The (010) face of orthorhombic silver sulfate [Fddd, orthorhombic] (terminated by 2 O over Ag) was studied in r²SCAN, where its Δz of surface O (positive away from the slab center) equals -0.01 Å.
Within r²SCAN with HSE06 band edges, a nitrogen-on-sulfur substitution (N(S)) in SrMg2S3 [P-3m1, trigonal] (site 2d at 1/3 2/3 0.8) is found to have a PL band width W(300 K) for electron capture by the 0 state of 0.61 eV.
y-yttrium disilicate was studied in r²SCAN, where its distance to the convex hull equals 33 meV per atom, its cohesive energy per atom equals 6.88 eV atom⁻¹ and its ρ_calc equals 4.00 g/cm3. Experiment gives Y2Si2O7 (phase not stated) a density of 4.06 g/cm³.
The (101) surface of ZrMnIr [Imma] (ending in Zr over Mn and, on the other side, ending in MnIr2 over Zr) was studied in r²SCAN, where its average surface energy of the two slab faces equals 2.21 J/m^2 and its mean direction-averaged surface stress (tensile positive) equals 0.2 N/m.
The (101) face of SrPdF4 [I4/mcm, tetragonal] (terminated by F over Sr, from the bulk band edges) was studied in HSE06, where its conduction band minimum below the vacuum level equals 2.5 eV.
Sn on Mo's site in 2H-MoS2 [P63/mmc] was studied in r²SCAN+rVV10 with HSE06 band edges, where its zero-phonon line (ZPL) for hole capture at q = -2 equals 0.94 eV, its reorganisation energy λ for hole capture by a centre of charge -2 equals 0.03 eV, its Eem (radiative h⁺ capture, initial charge -2) equals 0.91 eV and its PL FWHM (300 K, hole capture, initial charge -2) equals 0.10 eV.
The random-alloy phase of ZnSn(Sb1−xAsx)2 (x = 0.375) [I-42d, tetragonal] was studied in r²SCAN+rVV10, where its mixing enthalpy equals 19.0 meV per atom, its mixing enthalpy interaction parameter equals 0.162 eV per shared site, its ρ_calc equals 5.68 g/cm3 and its departure of the cell volume from Vegard's law (positive if larger) equals 0.1 %.
Within r²SCAN, the zinc-carbon pair (Zn(Si)–C(Si)) in diamond cubic silicon [Fd-3m, cubic] is found to have a ΔE relative to the closest pair (lowest found, q = -2, d = 3.85 Å) of 0.49 eV, a ΔE relative to the closest pair (lowest found, q = -2, d = 4.52 Å) of 0.62 eV and a ΔE relative to the closest pair (lowest found, q = -2, d = 5.45 Å) of 0.58 eV.
An arsenic-on-indium antisite (As(In)) in InAl3As4 [P-43m, cubic] was studied in r²SCAN with HSE06 band edges, where its unpaired electron number in the q = +2 state equals 0.00, its unpaired electron number in the q = +1 state equals 1, its unpaired electron number in the q = 0 state equals 0.00 and its unpaired electron number in the q = -1 state equals 1.
Within r²SCAN, the (110) surface of Y5Pt2Sb [I4/mcm] (ending in Y2Sb2 over 2 Y and, on the other side, ending in 2 Y over Pt) is found to have an average surface energy of the two slab faces of 1.22 J/m^2 and a mean direction-averaged surface stress (tensile positive) of 1.7 N/m.
The (11-1) face of CoIn2 [P-1, triclinic] (terminated by In over Co) was studied in r²SCAN, where its mean tensile surface stress (τ11 + τ22)/2 equals 1.2 N/m.
Within r²SCAN+rVV10, CoPaTe2 [R3m, rhombohedral] is found to have a cell volume per atom of 28 Å³/atom.